rhombohedral Hf₃Zr₃PtPd (space group No. 146)
functional: PBEsol+DMFT
largest local d moment surviving at long times in the paramagnet: 0.020 μB
maximum equal-time d-shell moment: 0.847 μB
quasi-particle mass in units of the bare band mass: 1.002